Calculated properties

Q: What does r²SCAN give for Co₃Ti (I4/mmm) (remark: doubtful)?
A: The N(E) within ~0.2 eV of EF is 0.821 states/eV per atom, the mean Fermi velocity ⟨vF⟩ is 2.872 10⁵ m/s, the DOS spin polarization near EF is -65.79 %, the arithmetic mean of the Voigt and Reuss shear moduli is 41.93 GPa, the modulus of elasticity (Hill average) is 116.8 GPa and the stiffness matrix element C11 is 192.3 GPa.

Task: estimate the SevenNet-0 (machine-learned potential) result for RuLaSr₂O₆ (P4/mmm) (remark: without LO-TO splitting).
Answer: highest-frequency Γ mode without LO–TO splitting 690 cm^-1

Q: What does r2SCAN+rVV10 give for TaHfTeSSe₂ (Pm) (+2.4% isotropic strain within the (001) plane)?
A: The N(E) within ~0.4 eV of EF is 0.472 states/eV per atom, the energy difference ΔE with respect to the unstrained lattice is 12.58 meV per atom and the average in-plane stress (σxx + σyy)/2 (tensile > 0) is 3.232 GPa.

Task: estimate the GGA-PBEsol result for Fr₂As₃ (Fmmm).
Answer: crystal density 5.520 g cm⁻³, ⟨dNN⟩ 2.946 Å, a-axis lattice constant 9.754 Å, b lattice parameter 10.50 Å, lattice parameter c 15.76 Å and average As-site bond length (2 nearest neighbors) 2.396 Å